Calculated properties

Formula & Symmetry & Case & Functional & Remark & Result \\
\hline
AlInO$_3$ & R3c, rhombohedral & (11$\bar{2}$0) facet, 10.4 Å thick film & DFT-LDA & doubtful: it includes the strain energy of another functional's geometry & surface energy 1.7 J/m2 \\
MgSbSe3 & R-3 & sheet, 1 layer & PBE+D3 & - & ionization energy 6.0 eV \\
Na$_4$AgCl$_3$Br$_2$ & Immm, orthorhombic & - & PET-MAD-S 1.6 (machine-learned potential) & - & energy of formation -1.7 eV/atom \\
Sn2SiGeSe8 & P-1 & - & GGA-PBEsol & - & density 5.501 g/cm³; mean distance to the nearest neighbour 2.521 Å; lattice constant a 6.421 Å; lattice constant b 6.482 Å; lattice constant c 7.076 Å; mean distance from Ge to its 6 nearest neighbours 2.811 Å \\
In3AlGa2P3As3 & Cm & - & GGA-PBEsol & - & shear modulus (Hill average) 35.12 GPa; Young's modulus (Hill average) 89.68 GPa; highest zone-centre vibration of the computed cell 361.4 cm⁻¹; energy of mixing from InAlPAs and InGaPAs in the R3m structure 1.038 meV/atom \\
NbW & Cmme, orthorhombic & (110) facet, 9.2 Å thick film & GGA-PBEsol & - & work function 4.0 eV \\
Cr$_2$AlAs & P2$_1$, monoclinic & (100) facet, 4.7 Å thick film & GGA-PBEsol & - & surface energy 1.6 J/m2 \\
Sn$_2$ZrPtS$_4$Se$_4$ & - & neutral Sn vacancy in a sheet, 36-site supercell & GGA-PBEsol & - & electron affinity 5.2 eV \\